Simulation summary

compound; space group; system; method; calculated energy separation between the highest filled and lowest empty states [eV]
InAlSb2 (indium aluminum antimonide); P-4m2; neutral vacancy on the Sb sublattice (VSb) (next to 4 Al), 32-atom cell; r²SCAN; 0.000